4H-CSi, complex of Sc replacing Si and vanadium replacing Si, 4H polytype, charge 0, on the Si site with 4 C at 1.88 to 1.89 Å and the Si site with 4 C at 1.89 to 1.90 Å, atom: V with 4 C at 1.83 to 1.96 Å, part of the defect by HSE06 ΔSCF on r²SCAN geometries (remark: such values missed their lab check, which had only other elements) -> 2p binding-energy shift of V with respect to vanadium (V) on a Si site, q = +1 -0.71 eV